amorphous Ga-Zn oxide (Ga:Zn = 1:2), O atom (bonded to 1 Ga and 3 Zn; to 1 Ga and 2 Zn without the defect; 3.34 Å from the defect) at interstitial H (charge +1; as a hydroxyl; nearest metals Zn at 2.3 Å, Zn at 2.4 Å, Ga at 2.6 Å, Zn at 2.7 Å and Zn at 3.1 Å) / HSE06 on r2SCAN geometries (remark: such values missed their lab check; a learned potential made the glass; includes a lasting rearrangement of the glass) / C_Q(¹⁷O) 4.27 MHz
a-SiO₂ bearing 4.1 Si–CH₃ groups per nm², one impact of a neutral 5 eV H atom, incident along the normal, aimed at a point 0.1 Å from the highest Si atom, on a line that passes 1.28 Å from H 1.7 Å above the top and 1.40 Å from C 0.8 Å above the top, slab at 0 K, at the moment of the greatest force on the projectile / PBEsol on r2SCAN geometries (remark: not checked against measurements; one trajectory, not a mean; a learned potential made the glass) / potential energy change ΔE_pot from the resting slab and far-off projectile 3.81 eV
initially clean buckled-dimer Si(100)-p(2×2) with 13.5 F atoms added per nm², one impact of a neutral 25 eV Xe atom, incident along the normal, aimed at a point 0.1 Å from the highest Si atom, on a line that passes 1.30 Å from F 0.8 Å above the top and 1.50 Å from F 0.6 Å above the top, slab at 0 K / RPBE on r2SCAN geometries (remark: not checked against measurements; the slab is thin for this impact; one trajectory, not a mean) / residual energy change ΔE (relaxed slab and departed species at rest minus unperturbed slab and free projectile) 5.41 eV
rhombohedral LaAlO3 [R-3c], interstitial Co / r²SCAN / cobalt Bader net charge at a total defect charge of +3 1.23 e / cobalt Bader net charge at a total defect charge of +2 1.02 e / cobalt Bader net charge at a total defect charge of +1 0.72 e / cobalt Bader net charge at a total defect charge of 0 0.46 e
initially bare ZrN(100), after adsorbing 2.4 F per nm², reaction F(g) → F(surface), 0.84 nm² cell / rev-vdW-DF2//r2SCAN+rVV10 (remark: not checked against measurements) / ΔEr averaged over coverage from 0 to this value -6.07 eV
non-crystalline In–Ga–Zn oxide with [In]:[Ga]:[Zn] = 1:4:1, O atom (bonded to 2 Ga and 1 Zn; 4.00 Å from the defect) at an O vacancy (charge 0; the missing O was bonded to 2 Ga and 1 Zn; nearest metals Ga at 1.5 Å, Ga at 1.6 Å, Zn at 2.2 Å, Zn at 3.6 Å and Zn at 3.6 Å) / r²SCAN (remark: not checked against measurements; a learned potential made the glass; with the core hole its sign may differ) / initial-state contribution to the O 1s binding energy shift from the average over O atoms in the defect-free film -0.08 eV / initial-state O 1s core-level shift (CLS) from the same atom's binding energy in the pristine structure 0.08 eV
hexagonal La₂O₃ [P3̄m1], Si_La–Zr_La complex, charge +1, spin 1/2, about Cs symmetry, nucleus: La with 7 O at 2.37 to 2.72 Å, 5.76 Å from the atom with the most spin, mean of 2 alike / PBEsol on HSE06 geometries (remark: hardly checked against measurements for such a metal; this charge is never the stable one; the isotropic part lacks core polarization) / isotropic HFCC for lanthanum-139 10.5 MHz / anisotropic ¹³⁹La hyperfine coupling constant b (A∥ = a + 2b) 0.27 MHz
N-adsorbed InP(110) (θ = 4.1 N/nm², initially adsorbate-free surface), 1.47 nm² cell / r2SCAN+rVV10 (remark: a rebuilt layer, which a real surface needn't reach; this method missed its lab check on level shifts) / change in the vacuum level from the unmodified surface, with potentials aligned deep in the slab -0.14 eV
*NH₃ + *I → *NH₂ + *HI on the mixed Si/Ti-terminated Ti₅Si₃(0001) surface / harmonic transition-state theory on rev-vdW-DF2 (remark: this method missed its lab check on barriers; the program warned about an electronic state; the saddle has no imaginary mode on a rigid slab; the barrier may be too low, as DFT didn't follow the whole path; a much lower path may exist) / log10 of the forward rate coefficient in s⁻¹ per surface site at 200 °C, for unit coverages of the reactants -11.8 / log10 of the forward rate coefficient in s⁻¹ per surface site at 300 °C, for unit coverages of the reactants -7.6 / log10 of the forward rate coefficient in s⁻¹ per surface site at 400 °C, for unit coverages of the reactants -4.6 / 300 °C reverse rate constant per site at unit coverages, log10(k/s⁻¹) 6.2
an extra Ni atom in amorphous Zn2SiO4, charge 0, mean over cells / r²SCAN (remark: a learned potential made the glass; charge or spin leaves the guest in some cells) / Bader charge of Ni at the start of migration 0.58 e / net spin moment at the start of migration 1 μB / Ni nearest-neighbor distance before migration 1.84 Å / strain energy of the glass in the initial state of migration 1.71 eV
rearranged form of bare β-Si3N4(0001), one impact of a neutral 25 eV N atom, incident along the normal, on a line that passes 1.78 Å from N 0.8 Å below the top and 0.46 Å from Si 1.9 Å below the top, slab at 0 K, depths below the host's highest atom, negative above it / r2SCAN molecular dynamics (remark: one trajectory, not a mean) / distance of the incident particle from the nearest target atom 22.6 fs into the simulation 1.66 Å / distance of the incident particle from the nearest target atom 29 fs into the simulation 1.71 Å / distance of the incident particle from the nearest target atom 42.4 fs into the simulation 1.31 Å / distance of the incident particle from the nearest target atom 93.9 fs into the simulation 1.54 Å / distance of the incident particle from the nearest target atom 162.5 fs into the simulation 1.30 Å / distance of the incident particle from the nearest target atom 219.4 fs into the simulation 1.17 Å
amorphous-phase Y₂Si₂O₇, one Ne atom, at one cell's bottleneck, in a ring of 3 Y, 2 Si and 5 O atoms, centred 1.42 Å from the nearest atom of the undisturbed glass, closest contact Ne to O 2.32 Å / r2SCAN on r2SCAN+rVV10 geometries (remark: not checked against measurements; a learned potential made the glass; bonds of the glass change) / permeation barrier (highest point on the lowest-barrier path through the glass, relative to the free gas) 1.45 eV / activation energy for diffusion, from the most stable site to the top of the easiest path through the glass 1.34 eV
a shorted capacitor of polar (Pca21) ZrO2 (001) between CoAl(110) electrodes, 8 cation planes thick, CsCl-type CoAl strained to fit the film, abrupt single-domain model, polarization counted from cubic fluorite, polarized from bottom to top, with one O moved from the film's outermost layer into the electrode at the bottom interface, one per 80 Å², neutral cell, planes counted from the interface that the polarization points away from / r2SCAN+rVV10 (remark: not checked against measurements; the electrode is strained by up to 6.5%) / band shift ΔE in cation layer 1 (defective minus pristine, Fermi levels aligned) -0.05 eV / band shift ΔE in cation layer 2 (defective minus pristine, Fermi levels aligned) -0.06 eV / band shift ΔE in cation layer 3 (defective minus pristine, Fermi levels aligned) -0.03 eV / band shift ΔE in cation layer 4 (defective minus pristine, Fermi levels aligned) -0.02 eV / band shift ΔE in cation layer 5 (defective minus pristine, Fermi levels aligned) -0.01 eV / band shift ΔE in cation layer 6 (defective minus pristine, Fermi levels aligned) -0.01 eV
Ga₂O₃ with an amorphous structure, Ga atom (bonded to 4 O at 1.79 to 1.88 Å), defect-free, quenched sample 5 / LAK on r2SCAN geometries (remark: such values missed their lab check; a learned potential made the glass; the sign means little, as η is near 1) / ⁷¹Ga quadrupolar coupling constant C_Q -21.1 MHz
monoclinic ZrO₂ [P2₁/c], Sn_Zr, net spin 0 μB at charge 0 and 1 μB at charge -1 / DD-r2SCAN (remark: one charge is never the lowest (negative U); such values missed their lab check) / E_rel (q = 0, from the q = -1 geometry) 1.38 eV / Huang–Rhys factor S for relaxation in charge state 0 from the geometry of charge state -1 24 / 1D effective phonon energy ħΩ, charge 0, 0/-1 CCD 53 meV / 1D effective phonon energy ħΩ, charge -1, 0/-1 CCD 41 meV
Mo(CO)₆ on O/Mo(321) at an O precoverage of 10.8 atoms/nm², 1.67 nm² cell / optB88-vdW//rev-vdW-DF2 (remark: the same calculation in rev-vdW-DF2 missed its lab check on clean surfaces; an adsorbed state may be short-lived) / adsorption energy E_ads (negative = bound) -0.68 eV